formula & system & functional & remark & result \\
\hline
the reaction Rh(cod)(Cp)* → Rh(cyclo[CCHCHCHCH])(cod)* + H* on Rh(111) precovered with 5.1 O per nm² & 1.57 nm² cell, cod: 1,5-cyclooctadiene & rev-vdW-DF2 & this method missed its lab check on clean surfaces' barriers; the barrier may be too high, as the path starts above the reactants' lowest state & activation barrier from the adsorbed reactant 0.57 eV; energy of the transition state less that on the clean surface, both relative to the gas 0.14 eV \\
amorphous In-Ga-Zn oxide (In:Ga:Zn = 5:1:6) & O atom (of a hydroxyl; neighbours Zn at 2.03 Å (which has 4 O), In at 2.25 Å (6 O), In at 2.33 Å (6 O); H at 0.971 Å; 0.97 Å from the defect) at interstitial H (charge +1; as a hydroxyl; nearest metals Zn at 2.4 Å, Zn at 2.6 Å, In at 2.7 Å, In at 2.9 Å and Zn at 3.0 Å) & LAK with a full core hole on r2SCAN geometries & such values missed their lab check; a learned potential made the glass & shift of the onset of the O K-edge absorption (relative to the same atom without the defect) 1.95 eV; shift of the centroid of the O K-edge absorption (relative to the same atom without the defect) 0.86 eV \\
fcc Ir(111) / ~10 Å melt-quenched TaN / fcc Ir(111) junction & minimum energy among 3 small samples, stack listed from the bottom, parallel close-packed rows, electrodes aligned with each other & r2SCAN + Landauer transport & this method missed its lab check on sharp joins of pure metals; a learned potential made the glass; the film is partly ordered & specific resistance 6.48 fΩ m²; mean electron reflection probability 92.5 %; Landauer conductance per area 0.1427 ×10¹⁵ S/m² \\
reactant complex of the gas-phase abstraction Ir(MeCp)(cod) + OH → Ir(cyclo[C(CH2)CHCHCHCH])(cod) + H2O & doublet; cod: 1,5-cyclooctadiene & ωB97X-D3(BJ) & - & C-H distance (bond that the reaction breaks) 1.10 Å; C-H Mayer bond order (bond that the reaction breaks) 0.93; O-H distance (bond that the reaction forms) 2.37 Å; O-H Mayer bond order (bond that the reaction forms) 0.03 \\
third intermediate in the aqueous cleavage of the Si-O bond of SiF3-OSiH3 (a cluster model of SiO2) by H2F3⁻ & 3 further explicit waters, etchant at 1 mol/L, associative path; at this point: adduct & B3LYP-D4/C-PCM & - & Si-O distance (bond to the leaving group) 1.874 Å \\
amorphous 4:2:3 indium-gallium-zinc oxide & O atom (bonded to 3 In and 1 Zn; 3.54 Å from the defect) at interstitial H (charge +1; as a hydroxyl; nearest metals Zn at 2.2 Å, Zn at 2.6 Å, In at 2.6 Å, In at 2.7 Å and In at 2.8 Å) & HSE06 on r2SCAN geometries & such values missed their lab check; a learned potential made the glass & quadrupole coupling C_Q of ¹⁷O 2.20 MHz \\
bare α-Al2O3(0001) & surface O atom (bonded to 2 Al, and to Ge of the adsorbate; 0.1 Å above the adsorbate-free surface's top heavy atom) beside reacted GeCl4 (split into Cl3Ge (on Al and O) and Cl (on Al)), coverage 0.73 per nm² & HSE06 ΔSCF on r2SCAN+rVV10 geometries & its lab check passed, but had no case like this; other products may be lower & core-level O 1s binding energy (from the vacuum level of the adsorbate-free surface, calibrated to one measured line) 537.25 eV; core-level O 1s binding-energy shift (relative to the substrate's own line) 2.01 eV \\
single Ir adatom at a close-packed step of W(110) & - & r2SCAN+rVV10 & this method missed its lab check on barriers; the slab's magnetism may be an artefact & hopping barrier on the upper terrace 1.004 eV; hopping barrier along the step's foot 0.747 eV; barrier for descending the step by a hop, from its upper edge 1.280 eV; Ehrlich-Schwoebel barrier by a hop (descent saddle less terrace saddle) 0.541 eV \\
aqueous cleavage of the Si-H bond of Si(OH)-H on an edge of a ten-atom cage cut from silicon and capped with H, as on a (100) face (a cluster model of silicon) by F⁻ & associative pathway, 3 additional explicit waters, etchant concentration 1 mol/L & r2SCAN-D4/SMD//B3LYP-D4 & this method missed its lab check; no saddle was found, so a constrained structure stands in for it & Gibbs energy of the first transition state relative to the separated reactants (Si-F forms, 25 °C) 49.1 kJ/mol \\
gas-phase dissociation Ir(allyl)2 → Ir(allyl) + allyl & - & PBE0-D3(BJ)//ωB97X-D3(BJ) & not checked against measurements & bond dissociation energy at 0 K 3.64 eV \\
TaN(001)/amorphous HfO₂/TaN(001) with an excess of 4.8 O atoms nm⁻² & Ta atom (bonded to 1 O at 1.97 Å and 5 N at 2.17 to 2.25 Å; in the electrode's outer plane) in a stack & r2SCAN ΔSCF & atoms' shifts narrowly missed their lab check; one small model of the interface; the stack has a lower, rebuilt form & difference of the Ta 4f binding energy from that of gaseous TaF5 (the solid's counted from the Fermi level, and the gas's from the vacuum level) -11.43 eV; core-level Ta 4f binding-energy shift (relative to the mean line inside the electrode) 0.43 eV \\
Al(C₂H₅)₂ on Al-terminated RuAl(100) & - & r2SCAN+rVV10//rev-vdW-DF2 & the same calculation in rev-vdW-DF2 missed its lab check & formation energy (against Al(s), CH4(g) and H2(g)) 2.51 eV \\
Al₀.₇₅Sc₀.₂₅N (wurtzite), Si content 18.8% of cation sites, compensating cation vacancies 6.25% of cation sites & fully relaxed Al₂₄Sc₁₂Si₉N₄₈ supercell, one special quasi-random structure & r2SCAN+rVV10 & - & effective coordination number of N 3.3; mean bond length of N 1.878 Å \\
a 5-atom W cluster on α-cristobalite SiO2(101) with 4.9 Si-CH3 per nm² & lowest form found, unreacted with the surface & rev-vdW-DF2 & the same calculation in r2SCAN+rVV10 missed its lab check; rests on an intact structure that is metastable against reacting with the surface & binding energy per atom against isolated adatoms (positive if bound) 4.53 eV; energy to detach one atom as an isolated adatom 6.31 eV; energy to split into adsorbed clusters of 3 and 2 atoms 6.79 eV \\
otherwise H-covered Si(110) & reaction SnH4(g) → SnH3* + H* (dissociative adsorption) at two bonded surface atoms (bare Si and bare Si), 1.25 nm² cell & transition-state theory on rev-vdW-DF2//r2SCAN+rVV10 & r2SCAN+rVV10 missed its lab check on barriers & log10 of the rate constant of crossing the barrier in s⁻¹ (from the adsorbed state, 800 °C) 11.6; log10 of the rate constant of crossing the barrier in s⁻¹ (from the adsorbed state, 1000 °C) 11.7 \\
neutral Zn atom interacting with a neutral Zr atom in vacuum & lowest state found, E_int/V_nn, with V_nn the nuclear repulsion energy & scalar-relativistic r2SCAN & not checked against measurements & screening function (0.3 Å apart) 0.134; screening function (0.35 Å apart) 0.105; screening function (0.4 Å apart) 0.0839; screening function (0.45 Å apart) 0.0671; screening function (0.5 Å apart) 0.0547; screening function (0.6 Å apart) 0.0363 \\